DFT results

At the r2SCAN+rVV10 level, LiNpSe4Zr (space group Imma, No. 74) shows a PDOS(E_F) of neptunium 6d orbitals per eV per atom of Np of 0.022, a PDOS(E_F) of neptunium 5f orbitals per eV per atom of Np of 0.32, a PDOS(E_F) of zirconium 4d orbitals per eV per atom of Zr of 0.12 and a PDOS(E_F) of selenium 4p orbitals per eV per atom of Se of 0.023.
According to r2SCAN, MnRbS3Zr (space group Cmcm, No. 63) has a PDOS(E_F) of manganese 3d orbitals per eV per atom of Mn of 0.29, a PDOS(E_F) of zirconium 4d orbitals per eV per atom of Zr of 0.77 and a PDOS(E_F) of sulfur 3p orbitals per eV per atom of S of 0.049.
According to r2SCAN, SrCaPdSi3 (space group Fmmm) has a PDOS(E_F) of strontium 4d orbitals per eV per atom of Sr of 0.31, a PDOS(E_F) of calcium 3d orbitals per eV per atom of Ca of 0.27, a PDOS(E_F) of palladium 4d orbitals per eV per atom of Pd of 0.21 and a PDOS(E_F) of silicon 3p orbitals per eV per atom of Si of 0.39.
According to r2SCAN+U, Cl12CsHg2Np3 (space group C2/m, No. 12) has a PDOS(E_F) of mercury 5d orbitals per eV per atom of Hg of 0.002, a PDOS(E_F) of neptunium 6d orbitals per eV per atom of Np of 0.002, a PDOS(E_F) of neptunium 5f orbitals per eV per atom of Np of 0.50 and a PDOS(E_F) of chlorine 3p orbitals per eV per atom of Cl of 0.030.
At the r2SCAN level, Ag5Sb4 (space group I4/mmm) shows a PDOS(E_F) of silver 4d orbitals per eV per atom of Ag of 0.043, a PDOS(E_F) of antimony 5s orbitals per eV per atom of Sb of 0.033 and a PDOS(E_F) of antimony 5p orbitals per eV per atom of Sb of 0.45.
At the r2SCAN+rVV10 level, CrSnTe4 (space group Imma, No. 74) shows a PDOS(E_F) of chromium 3d orbitals per eV per atom of Cr of 0.17, a PDOS(E_F) of tin 5s orbitals per eV per atom of Sn of 0.060, a PDOS(E_F) of tin 5p orbitals per eV per atom of Sn of 0.064, a PDOS(E_F) of tellurium 5s orbitals per eV per atom of Te of 0.008 and a PDOS(E_F) of tellurium 5p orbitals per eV per atom of Te of 0.54.
According to r2SCAN+rVV10, As5Ca8P (space group I-4, No. 82) has a PDOS(E_F) of calcium 3d orbitals per eV per atom of Ca of 0.29, a PDOS(E_F) of arsenic 4s orbitals per eV per atom of As of 0.005, a PDOS(E_F) of arsenic 4p orbitals per eV per atom of As of 1.38 and a PDOS(E_F) of phosphorus 3p orbitals per eV per atom of P of 0.98.
At the r2SCAN+U level, thallium nickelate (space group Pnma, No. 62) shows a PDOS(E_F) of thallium 6s orbitals per eV per atom of Tl of 0.003, a PDOS(E_F) of thallium 6p orbitals per eV per atom of Tl of 0.005, a PDOS(E_F) of nickel 3d orbitals per eV per atom of Ni of 0.18 and a PDOS(E_F) of oxygen 2p orbitals per eV per atom of O of 0.16.
According to r2SCAN, Ag2NY6 (space group P2_1/c, No. 14) has a PDOS(E_F) of yttrium 4d orbitals per eV per atom of Y of 0.82, a PDOS(E_F) of silver 4d orbitals per eV per atom of Ag of 0.050 and a PDOS(E_F) of nitrogen 2p orbitals per eV per atom of N of 0.051.
According to r2SCAN+rVV10, La4Si4I3 (space group C2/m) has a PDOS(E_F) of lanthanum 5d orbitals per eV per atom of La of 0.38, a PDOS(E_F) of lanthanum 4f orbitals per eV per atom of La of 0.086, a PDOS(E_F) of silicon 3p orbitals per eV per atom of Si of 0.18 and a PDOS(E_F) of iodine 5p orbitals per eV per atom of I of 0.033.
According to r2SCAN+rVV10, Sr3SnBi4 (space group Pmn21) has a PDOS(E_F) of strontium 4d orbitals per eV per atom of Sr of 0.27, a PDOS(E_F) of tin 5s orbitals per eV per atom of Sn of 0.041, a PDOS(E_F) of tin 5p orbitals per eV per atom of Sn of 0.62, a PDOS(E_F) of bismuth 6s orbitals per eV per atom of Bi of 0.024 and a PDOS(E_F) of bismuth 6p orbitals per eV per atom of Bi of 0.62.
According to r2SCAN, AlNi2Pt (space group P4/mmm, No. 123) has a PDOS(E_F) of nickel 3d orbitals per eV per atom of Ni of 0.56, a PDOS(E_F) of platinum 5d orbitals per eV per atom of Pt of 0.23 and a PDOS(E_F) of aluminum 3p orbitals per eV per atom of Al of 0.13.
At the r2SCAN level, As2Ca2Ni (space group C2/m, No. 12) shows a PDOS(E_F) of calcium 3d orbitals per eV per atom of Ca of 0.19, a PDOS(E_F) of nickel 3d orbitals per eV per atom of Ni of 0.87, a PDOS(E_F) of arsenic 4s orbitals per eV per atom of As of 0.010 and a PDOS(E_F) of arsenic 4p orbitals per eV per atom of As of 0.40.
According to r2SCAN, Pr3Ir4Ge13 (space group Pm-3n) has a PDOS(E_F) of praseodymium 5d orbitals per eV per atom of Pr of 0.39, a PDOS(E_F) of iridium 5d orbitals per eV per atom of Ir of 0.30, a PDOS(E_F) of germanium 4s orbitals per eV per atom of Ge of 0.061 and a PDOS(E_F) of germanium 4p orbitals per eV per atom of Ge of 0.30.
According to r2SCAN, La3TiAs5 (space group P63/mcm) has a PDOS(E_F) of lanthanum 5d orbitals per eV per atom of La of 0.088, a PDOS(E_F) of lanthanum 4f orbitals per eV per atom of La of 0.051, a PDOS(E_F) of titanium 3d orbitals per eV per atom of Ti of 0.25, a PDOS(E_F) of arsenic 4s orbitals per eV per atom of As of 0.005 and a PDOS(E_F) of arsenic 4p orbitals per eV per atom of As of 0.25.
According to r2SCAN, BRu2Zn (space group Cmcm, No. 63) has a PDOS(E_F) of ruthenium 4d orbitals per eV per atom of Ru of 0.79, a PDOS(E_F) of zinc 3d orbitals per eV per atom of Zn of 0.025 and a PDOS(E_F) of boron 2p orbitals per eV per atom of B of 0.065.
According to r2SCAN, ScRuSn2 (space group I4/mmm) has a PDOS(E_F) of scandium 3d orbitals per eV per atom of Sc of 0.35, a PDOS(E_F) of ruthenium 4d orbitals per eV per atom of Ru of 0.37, a PDOS(E_F) of tin 5s orbitals per eV per atom of Sn of 0.076 and a PDOS(E_F) of tin 5p orbitals per eV per atom of Sn of 0.29.
At the r2SCAN level, FeCo6Ni5 (space group Immm) shows a PDOS(E_F) of iron 3d orbitals per eV per atom of Fe of 0.54, a PDOS(E_F) of cobalt 3d orbitals per eV per atom of Co of 0.91 and a PDOS(E_F) of nickel 3d orbitals per eV per atom of Ni of 0.61.
At the r2SCAN level, AsSeTi (space group Immm, No. 71) shows a PDOS(E_F) of titanium 3d orbitals per eV per atom of Ti of 0.26, a PDOS(E_F) of arsenic 4s orbitals per eV per atom of As of 0.002, a PDOS(E_F) of arsenic 4p orbitals per eV per atom of As of 0.11 and a PDOS(E_F) of selenium 4p orbitals per eV per atom of Se of 0.087.
According to r2SCAN, Sc2CuIn3 (space group Pmm2) has a PDOS(E_F) of scandium 3d orbitals per eV per atom of Sc of 1.09, a PDOS(E_F) of copper 3d orbitals per eV per atom of Cu of 0.11, a PDOS(E_F) of indium 5s orbitals per eV per atom of In of 0.021 and a PDOS(E_F) of indium 5p orbitals per eV per atom of In of 0.24.
At the r2SCAN level, Ca2GePd6 (space group C2/m, No. 12) shows a PDOS(E_F) of calcium 3d orbitals per eV per atom of Ca of 0.13, a PDOS(E_F) of palladium 4d orbitals per eV per atom of Pd of 0.14, a PDOS(E_F) of germanium 4s orbitals per eV per atom of Ge of 0.026 and a PDOS(E_F) of germanium 4p orbitals per eV per atom of Ge of 0.32.
At the r2SCAN level, Ag2Au4Cu3 (space group C2/m, No. 12) shows a PDOS(E_F) of copper 3d orbitals per eV per atom of Cu of 0.098, a PDOS(E_F) of silver 4d orbitals per eV per atom of Ag of 0.050 and a PDOS(E_F) of gold 5d orbitals per eV per atom of Au of 0.073.
According to r2SCAN, NbMn4Rh (space group F-43m) has a PDOS(E_F) of niobium 4d orbitals per eV per atom of Nb of 0.63, a PDOS(E_F) of manganese 3d orbitals per eV per atom of Mn of 0.50 and a PDOS(E_F) of rhodium 4d orbitals per eV per atom of Rh of 0.53.
According to r2SCAN, InMg2Tl (space group R-3m, No. 166) has a PDOS(E_F) of thallium 6s orbitals per eV per atom of Tl of 0.076, a PDOS(E_F) of thallium 6p orbitals per eV per atom of Tl of 0.45, a PDOS(E_F) of indium 5s orbitals per eV per atom of In of 0.097 and a PDOS(E_F) of indium 5p orbitals per eV per atom of In of 0.44.
According to r2SCAN+rVV10, CaRuSr (space group C2/m, No. 12) has a PDOS(E_F) of strontium 4d orbitals per eV per atom of Sr of 0.55, a PDOS(E_F) of calcium 3d orbitals per eV per atom of Ca of 0.39 and a PDOS(E_F) of ruthenium 4d orbitals per eV per atom of Ru of 0.82.
At the r2SCAN level, EuIn (space group P4/mmm) shows a PDOS(E_F) of europium 5d orbitals per eV per atom of Eu of 0.57, a PDOS(E_F) of europium 4f orbitals per eV per atom of Eu of 0.53, a PDOS(E_F) of indium 5s orbitals per eV per atom of In of 0.033 and a PDOS(E_F) of indium 5p orbitals per eV per atom of In of 0.62.
At the r2SCAN level, AsGaSc4Se2 (space group P2/m, No. 10) shows a PDOS(E_F) of scandium 3d orbitals per eV per atom of Sc of 0.34, a PDOS(E_F) of gallium 4s orbitals per eV per atom of Ga of 0.002, a PDOS(E_F) of gallium 4p orbitals per eV per atom of Ga of 0.33, a PDOS(E_F) of arsenic 4s orbitals per eV per atom of As of 0.001, a PDOS(E_F) of arsenic 4p orbitals per eV per atom of As of 0.051 and a PDOS(E_F) of selenium 4p orbitals per eV per atom of Se of 0.047.
At the r2SCAN level, Cs2Cu3F12Zn (space group R-3m, No. 166) shows a PDOS(E_F) of copper 3d orbitals per eV per atom of Cu of 0.90, a PDOS(E_F) of zinc 3d orbitals per eV per atom of Zn of 0.004 and a PDOS(E_F) of fluorine 2p orbitals per eV per atom of F of 0.12.
According to r2SCAN, TaB3 (space group C2/m) has a PDOS(E_F) of tantalum 5d orbitals per eV per atom of Ta of 0.50 and a PDOS(E_F) of boron 2p orbitals per eV per atom of B of 0.080.
At the r2SCAN level, CuIr2Nb (space group I4/mmm, No. 139) shows a PDOS(E_F) of niobium 4d orbitals per eV per atom of Nb of 0.42, a PDOS(E_F) of iridium 5d orbitals per eV per atom of Ir of 0.57 and a PDOS(E_F) of copper 3d orbitals per eV per atom of Cu of 0.17.
At the r2SCAN level, CeAuZn (space group Pnma) shows a PDOS(E_F) of cerium 5d orbitals per eV per atom of Ce of 0.70, a PDOS(E_F) of cerium 4f orbitals per eV per atom of Ce of 0.48, a PDOS(E_F) of gold 5d orbitals per eV per atom of Au of 0.043 and a PDOS(E_F) of zinc 3d orbitals per eV per atom of Zn of 0.005.
According to r2SCAN, MoTaW (space group I4mm, No. 107) has a PDOS(E_F) of tantalum 5d orbitals per eV per atom of Ta of 0.29, a PDOS(E_F) of tungsten 5d orbitals per eV per atom of W of 0.26 and a PDOS(E_F) of molybdenum 4d orbitals per eV per atom of Mo of 0.24.